Relaxed structures from a DFT study of the aqueous cleavage of the Ti-O bond of TiF3-OSi(OH)3 (a cluster model of a silicate of Ti) by OH⁻; 3 further explicit waters, hydrolysis

They can include metastable forms and fragments. Learned potentials proposed many of the starting structures.

The reactants' complex (3 F, 10 H, 8 O, 1 Si and 1 Ti atoms, charge -1, singlet), relaxed in B3LYP-D4 in a continuum of water:
23
pbc="F F F"
O -1.378 2.259 0.767
Si -0.121 1.651 -0.09
O 0.227 2.729 -1.261
O 1.211 1.428 0.836
O -0.576 0.22 -0.746
Ti -0.376 -1.563 -0.96
F -1.326 -2.434 -2.261
F -1.752 -1.964 0.274
F 1.036 -1.344 -2.204
O 1.617 1.217 -3.07
O 0.784 -0.688 2.493
O 0.815 -2.371 0.214
O -1.976 -0.052 2.217
H -1.766 1.592 1.379
H 0.772 2.329 -1.986
H 1.155 0.686 1.495
H 2.58 1.317 -3.024
H 0.821 -1.374 1.791
H -0.175 -0.519 2.61
H 1.734 -2.446 -0.089
H 1.447 0.292 -2.786
H -2.69 -0.2 2.855
H -2.064 -0.764 1.545

The products' complex (3 F, 10 H, 8 O, 1 Si and 1 Ti atoms, charge -1, singlet), relaxed in B3LYP-D4 in a continuum of water:
23
pbc="F F F"
O -1.032 -2.195 0.483
Si 0.468 -1.902 1.06
O 0.489 -0.451 1.835
O 1.619 -1.931 -0.099
O 0.922 -3.109 2.066
Ti -0.859 0.534 -2.231
F 0.823 -0.341 -2.091
F -1.749 2.022 -2.919
F -1.296 -0.503 -3.712
O 1.989 1.509 0.626
O 0.281 2.063 -1.296
O -1.739 0.994 1.551
O -1.799 -0.057 -0.973
H -1.412 -1.474 -0.086
H -0.348 0.095 1.826
H 1.435 -1.363 -0.882
H 1.554 0.77 1.115
H -0.186 2.872 -1.033
H 0.947 1.849 -0.572
H -1.532 1.941 1.536
H -1.856 0.739 0.602
H 0.471 -3.194 2.919
H 2.811 1.133 0.276

The reactants' complex (3 F, 10 H, 8 O, 1 Si and 1 Ti atoms, charge -1, singlet), relaxed in B3LYP-D4 in a continuum of water:
23
pbc="F F F"
O -0.96 1.9 1.821
Si 0.287 1.52 0.841
O -0.047 2.063 -0.675
O 1.626 2.334 1.337
O 0.536 -0.084 0.803
Ti 0.304 -1.755 -0.015
F -0.298 -3.093 -1.165
F -1.288 -2.035 0.985
F 1.532 -1.27 -1.387
O 1.845 1.207 -2.384
O -1.254 -0.447 -1.429
O 1.44 -2.74 1.013
O -2.831 -0.038 1.894
H -1.695 1.23 1.872
H 0.665 1.881 -1.347
H 2.015 2.101 2.194
H 2.74 1.524 -2.189
H -1.172 -0.692 -2.363
H -1.001 0.497 -1.387
H 1.582 -3.688 0.856
H 1.823 0.276 -2.061
H -3.531 0.114 1.241
H -2.319 -0.805 1.546
